With rev-vdW-DF2, we obtain for an ordered monolayer of the thiol C12H23F3S (R-SH → RS* + ½ H2, R = 12,12,12-trifluorododecyl) on clean copper (111) surface (4.55 molecules per nm², 1 per cell) (remark: this kind of calculation missed its lab check; without the metal adatoms that real thiolates bind) a monolayer thickness (from the uncoated surface's top atom to the molecules', not counting H) of 15.2 Å.